First-principles data

compound	space group	case	method	remark	result
Co4Fe3Ge2	P-3m1	-	r2SCAN meta-GGA	-	aggregate shear-wave velocity VS 3.308 km/s; Debye temperature ΘD from the average sound velocity 485.2 K
AuAlSSe	Pm	on the lattice of InAlSSe	rVV10	doubtful: a control may not isolate what it is meant to, or may not be quite as described	softest optical mode frequency at q = 0 (negative if unstable) 15.29 1/cm
C2MoSi	P6_3mc	-	SevenNet-l3i5 (machine-learned potential)	-	formation energy 0.20 eV atom⁻¹
ordered Ta3ZnGa0.5Al1.5	C2	-	SevenNet-0 (machine-learned potential)	-	volume per atom 16.5 Å3/atom
GaKMg2S4	I-42m	lattice fixed to that of Mg2AgGaS4	HSE06 hybrid DFT	-	calculated lowest direct band-gap energy E_dir 4.313 eV
BrFTl2	R-3m	-	r2SCAN meta-GGA	-	reciprocal of the direction-averaged inverse hole effective mass 0.369 m_e
IrMo6Pt	Pm-3	-	r2SCAN meta-GGA	-	polycrystalline P-wave velocity 5.694 km/s; aggregate shear-wave velocity VS 2.722 km/s; Debye temperature ΘD from the average sound velocity 365.8 K
AgH3K	I4/mmm	-	MN15-L	-	CBM effective mass 0.29 m_e
MgSnO3	P21/m	-0.8% uniaxial strain along [010]	GGA-PBEsol	-	volume per atom 13.1 Å3/atom
ZnCdHgSe2Te	Cm	-	SG4	doubtful: it includes the strain energy of another functional's geometry	formation energy -0.36 eV atom⁻¹
rock-salt MgSe	Fm-3m	uniaxial strain ε = -1.2% along [001]	PET-OMat-S (machine-learned potential)	-	volume per atom 20.7 Å3/atom
AuS2Sb	Pnma	-	r2SCAN+D3(BJ)	-	reciprocal of the direction-averaged inverse hole effective mass 0.650 m_e
MoPt2-type Pt2V	-	(010) plane strained biaxially by -2.25%	rev-vdW-DF2	-	N(E) within ~0.2 eV of EF 0.654 states/eV per atom; average electron speed at the Fermi level 4.993 10⁵ m/s; E(ε) − E(0) 16.80 meV atom⁻¹; mean in-plane stress σ∥ (positive = tensile) -8.681 GPa
Ti3S2Se4	P-3m1	on the lattice of Ge3S2Se4	r2SCAN meta-GGA	-	N(E) within ~0.2 eV of EF 0.226 states/eV per atom
CaGe	Cmcm	(001) in-plane biaxial strain of +3%, no out-of-plane cell relaxation	GGA-PBEsol	-	calculated band gap Eg 0.00 eV
Br3CsGe	Pnma	-	r2SCAN+rVV10+SOC	-	formation energy -1.39 eV atom⁻¹